tetragonal AlPt5Ti4 (space group P4/mmm) by PET-OMat-S (machine-learned potential) -> c44 98.15 GPa, VRH Poisson's ratio 0.308, longitudinal sound velocity v_l (polycrystalline) 4.767 km s⁻¹, speed of sound (shear waves, polycrystal) 2.509 km s⁻¹, Debye temperature from elastic constants 336.2 K
monoclinic SO3 (space group P2_1/c), +2% (001) biaxial strain by PBEsol+D3(BJ) -> theoretical E_g 5.71 eV
trigonal Sn2CaS3 (space group P-3m1), at 4.5 GPa by r²SCAN -> absorption edge at α = 10 μm⁻¹ 1.951 eV, R at 589 nm 39.08 %, real refractive index (589 nm) 4.239, k (589 nm) 0.618, real refractive index (193 nm) 1.148, k (193 nm) 2.211
TaNb3Co2Si4 (space group Cm) by GGA-PBEsol -> DOS within ~0.2 eV of E_F 0.620 states/eV per atom
Ti2S3Te (space group P3m1) by r2SCAN+D3(BJ) -> DOS within ~0.2 eV of E_F 0.326 states/eV per atom, isotropic shear modulus μ (Hill approximation) 25.98 GPa, Hill-averaged Young's modulus 63.74 GPa, c11 125.6 GPa, c12 28.77 GPa, c13 11.14 GPa
SnGe11Si2 (space group R3m), at 6 GPa by r²SCAN -> (V − V_0)/V_0 -6.804 %
monoclinic Ta3ZrMg5 (space group C2/c) by HSE (remark: doubtful: it includes the strain energy of another functional's geometry) -> energy relative to the ordered Imm2 structure 0.654 meV atom⁻¹
cubic Kr (space group Im-3m) by rev-vdW-DF2 -> median optical excitation energy 12.26 eV, energy relative to hcp 5.55 meV atom⁻¹
rhombohedral Ti2Nb3Ta2 (space group R-3m) by rVV10 -> DOS within ~0.2 eV of E_F 1.794 states/eV per atom, isotropic shear modulus μ (Hill approximation) 32.34 GPa, Hill-averaged Young's modulus 90.81 GPa, c11 203.3 GPa, c12 134.2 GPa, c13 135.5 GPa
tetragonal Co4TaSc3 (space group P4/mmm), -1% (001) biaxial strain by r²SCAN -> theoretical E_g 0.00 eV
FeCo8 (space group I4/mmm), -2% uniaxial strain along [110] by GGA-PBEsol -> ⟨ε_⊥⟩ 0.791 %
tetragonal Ag3Nb (space group P4/nmm), uniaxial strain ε = -0.5% along [001] by PET-OMat-S (machine-learned potential) -> average volume per atom 17.9 A^3/atom